Simulation summary

antimony(III) oxyfluoride (SbOF) (Aem2) by r2SCAN+D4 => net magnetic moment μ 0.0 μ_B/atom